Simulation summary

With PBE, we obtain for Al (space group Fm-3m) a bulk modulus of 78 GPa. In the lab, it shows a bulk modulus of 75.5 GPa (293 K, 99.99% purity). With SevenNet-0 (machine-learned potential), we obtain for tetragonal NiAgCo<sub>2</sub> (space group P4mm, No. 99) a bulk modulus of 131 GPa. With PET-OMat-S (machine-learned potential), we obtain for tetragonal GaYN<sub>2</sub> (space group P-4m2, No. 115) a bulk modulus of 120 GPa. Calculations on trigonal ordered Cd<sub>0.5</sub>Zn<sub>0.5</sub>S (space group P3m1, No. 156) with PBEsol yield a bulk modulus of 67 GPa. Calculations on trigonal ZrTiS<sub>2</sub>Se<sub>2</sub> (space group P3m1, No. 156) with PBE+D3(BJ)-ATM yield a bulk modulus of 36 GPa. With LDA, we obtain for VTiCN (space group P4/mmm) a bulk modulus of 328 GPa. Calculations on orthorhombic GaAlAsSb (space group Pmm2, No. 25) with rev-vdW-DF2 yield a bulk modulus of 56 GPa. With PET-OMat-S (machine-learned potential), we obtain for monoclinic Ga<sub>4</sub>As<sub>2</sub>NSb (space group Pm, No. 6) a bulk modulus of 63 GPa.